DFT results

Formula, System, Method, Remark, Lowest segregation energy relative to the same kind of site in bulk RuAl (negative if bound) [eV]
interstitial C at the Σ7 (321)[-111] symmetric tilt grain boundary in CsCl-type RuAl, 1.0 at/nm² of solute, DFT-r2SCAN, not checked against measurements, -1.19